DFT results

Q: What does rev-vdW-DF2//r2SCAN+rVV10 give for SiCl2 on Si(100)(2×1) with a single OH and a single H on each dimer, the OH groups aligned on one side of the row (coverage 0.85 per nm², intact) (remark: not checked against measurements; at best metastable, as a reacted form is lower in r2SCAN+rVV10)?
A: The E_slab+ads − E_slab − E_ads,free is -1.11 eV.

Task: estimate the RPBE//rev-vdW-DF2 result for the CH3CH(CH3)NC(CH3)NC(CH3)CH3 adsorbate on Cu(111) (remark: the same calculation in rev-vdW-DF2 missed its lab check).
Answer: chemisorption or physisorption energy (negative if bound) 1.11 eV and formation energy taking CH4(g), NH3(g) and H2(g) as reference states 10.42 eV

Task: estimate the r2SCAN+rVV10//rev-vdW-DF2 result for chd adsorbed on Si-terminated tetragonal WSi2(112) (chd: 1,3-cyclohexadiene) (remark: the same calculation in rev-vdW-DF2 missed its lab check).
Answer: chemisorption or physisorption energy (negative if bound) -2.31 eV and formation energy with CH4(g) and H2(g) as reference states 5.08 eV

Q: What does r2SCAN+rVV10//rev-vdW-DF2 give for adsorbed CH3CHCH2 on the Si-terminated (011) facet of IrSi (axes chosen so that b < a < c) (remark: the same calculation in rev-vdW-DF2 missed its lab check)?
A: The chemisorption or physisorption energy (negative if bound) is -1.44 eV and the formation energy with CH4(g) and H2(g) as reference states is 1.73 eV.

Q: What does r2SCAN+rVV10//rev-vdW-DF2 give for CH3F on Si-terminated Mo3Si(110) (remark: the same calculation in rev-vdW-DF2 missed its lab check)?
A: The chemisorption or physisorption energy (negative if bound) is -0.40 eV and the formation energy taking CH4(g), HF(g) and H2(g) as reference states is 0.81 eV.

Q: What does HSE06-D3//r2SCAN+rVV10 give for Si2Cl6 adsorbate on the (101) surface of α-cristobalite SiO2 bearing 2.4 Me3SiO– and 2.4 OH groups per nm² (coverage 0.61 per nm², intact) (remark: not checked against measurements; distant slab atoms move, so it may depend on the cell's size; one of several forms of this termination)?
A: The E_slab+ads − E_slab − E_ads,free is -0.63 eV.

Task: estimate the HSE06-D3//r2SCAN+rVV10 result for MeSO3H adsorbed on amorphous HfO2 with 6.7 OH per nm² (coverage 0.84 per nm², intact) (remark: not checked against measurements; one small patch, and a learned potential made the glass; at best metastable, as a reacted form is lower in r2SCAN+rVV10).
Answer: E_slab+ads − E_slab − E_ads,free -1.35 eV

Q: What does ωB97M-V//r2SCAN+rVV10 give for hydroxylated anatase TiO2(001) (4.7 terminal OH per nm²) with adsorbed F2 (coverage 0.78 per nm², intact) (remark: not checked against measurements; the real surface's reconstruction is left out; at best metastable, as a reacted form is lower in r2SCAN+rVV10)?
A: The E_slab+ads − E_slab − E_ads,free is 0.09 eV.

Q: What does r2SCAN+rVV10 give for tBuCOOH adsorbed on TiN(111), with a full layer of O in the places of the next N, and H on one O in three (coverage 1.08 per nm², intact) (remark: not checked against measurements; an idealized termination)?
A: The E_slab+ads − E_slab − E_ads,free is -1.14 eV.

Task: estimate the optB88-vdW//rev-vdW-DF2 result for MoO2I adsorbed on the Mo(110) surface precovered with 8.9 × 10^14 C atoms/cm² (1.12 nm² cell) (remark: the same calculation in rev-vdW-DF2 missed its lab check on clean surfaces; the surface itself rearranges; the layer rearranges into a higher form than its reference, and a lower one may exist; the layer has a lower arrangement that the search missed; may include a further rebuilding of the surface).
Answer: chemisorption or physisorption energy (negative if bound) -6.24 eV

Task: estimate the r2SCAN+rVV10 result for SO2/C54-TiSi2(001), clean surface (coverage 0.64 per nm², intact) (remark: not checked against measurements; the thin slab distorts; the surface is metastable, as it has a lower form; at best metastable, as a reacted form is lower in r2SCAN+rVV10).
Answer: E_slab+ads − E_slab − E_ads,free -3.45 eV

Q: What does HSE06-D3//r2SCAN+rVV10 give for SiH3Cl precursor or reactant on an unpassivated α-Al2O3(0001) surface (coverage 0.73 per nm², intact) (remark: not checked against measurements; partly dissociated, with a bond stretched by over 18%; at best metastable, as a reacted form is lower in r2SCAN+rVV10; a bond of the surface opens)?
A: The E_slab+ads − E_slab − E_ads,free is -1.75 eV.

Q: What does ωB97M-V//r2SCAN+rVV10 give for AlMe3 adsorbed on β-Si3N4(0001) with 6.0 F and 6.0 NH per nm² (coverage 0.67 per nm², intact) (remark: not checked against measurements; counts from the monomer, though the vapour can be largely dimers; at best metastable, as a reacted form is lower in r2SCAN+rVV10)?
A: The E_slab+ads − E_slab − E_ads,free is -0.74 eV.

Task: estimate the r2SCAN+rVV10//rev-vdW-DF2 result for the SiCl3CH3 adsorbate on Ir(111) (remark: the same calculation in rev-vdW-DF2 missed its lab check).
Answer: chemisorption or physisorption energy (negative if bound) -0.70 eV and formation energy referenced to gas-phase CH4, SiH4, HCl and H2 -3.19 eV

Q: What does optB88-vdW//rev-vdW-DF2 give for adsorbed AlH3(N(CH3)3) on W(110) (remark: the same calculation in rev-vdW-DF2 missed its lab check)?
A: The chemisorption or physisorption energy (negative if bound) is -3.68 eV and the formation energy (reference phases: Al(s), CH4(g), NH3(g), H2(g)) is -1.30 eV.

Task: estimate the r2SCAN+rVV10//rev-vdW-DF2 result for the Rh(C2H4)2(acac) surface species on the (111) facet of Rh (acac: acetylacetonate) (remark: the same calculation in rev-vdW-DF2 missed its lab check; the slab's lower magnetic state isn't used).
Answer: chemisorption or physisorption energy (negative if bound) -3.12 eV and formation energy (reference phases: Rh(s), CH4(g), H2O(g), H2(g)) 8.03 eV

Task: estimate the optB88-vdW//rev-vdW-DF2 result for CH3Cl(ads) on the mixed Sc–Si termination of ScSi(010) (unit cell edges c < a < b) (remark: the same calculation in rev-vdW-DF2 missed its lab check; the program warned about an electronic state).
Answer: chemisorption or physisorption energy (negative if bound) -0.67 eV and formation energy taking CH4(g), HCl(g) and H2(g) as reference states 0.15 eV

Q: What does vdW-DF2 give for SiF2 on the bare (010) surface of orthorhombic NiSi (Pnma, b the shortest lattice parameter) (coverage 0.89 per nm², intact) (remark: not checked against measurements; the thin slab distorts; the surface is metastable, as it has a lower form; at best metastable, as a reacted form is lower in r2SCAN+rVV10)?
A: The E_slab+ads − E_slab − E_ads,free is -1.58 eV.

Task: estimate the r2SCAN+rVV10//rev-vdW-DF2 result for Hacac on Co(0001) (Hacac: acetylacetone (enol)) (remark: the same calculation in rev-vdW-DF2 missed its lab check).
Answer: chemisorption or physisorption energy (negative if bound) -1.33 eV and formation energy taking CH4(g), H2O(g) and H2(g) as reference states 4.69 eV

Q: What does RPBE-D3//r2SCAN+rVV10 give for N2 adsorbed on single-layer MoS2 without a substrate (coverage 0.72 per nm², intact) (remark: not checked against measurements)?
A: The E_slab+ads − E_slab − E_ads,free is -0.11 eV.

Task: estimate the rev-vdW-DF2 result for tricarbonyl(1,3-cyclohexadiene)ruthenium adsorbed on Ru(0001), with a full layer of H in fcc hollows (coverage 0.99 per nm², intact) (remark: not checked against measurements).
Answer: E_slab+ads − E_slab − E_ads,free -0.53 eV

Q: What does ωB97M-V//r2SCAN+rVV10 give for 3-hexyne adsorbed on diamond(100)-(2×1), with one H on each dimer atom (coverage 0.99 per nm², intact) (remark: not checked against measurements)?
A: The E_slab+ads − E_slab − E_ads,free is -0.62 eV.

Task: estimate the rev-vdW-DF2 result for AlClF2 adsorbed on Al/Ni-terminated NiAl(110) (remark: this method missed its lab check).
Answer: chemisorption or physisorption energy (negative if bound) -1.90 eV and formation energy (reference phases: Al(s), HCl(g), HF(g), H2(g)) -5.39 eV

Task: estimate the rev-vdW-DF2 result for tBuCOOH adsorbed on bare β-Mo2N(001) (coverage 0.69 per nm², intact) (remark: the same calculation in r2SCAN+rVV10 missed its lab check; the surface is metastable, as it has a lower form).
Answer: E_slab+ads − E_slab − E_ads,free -1.80 eV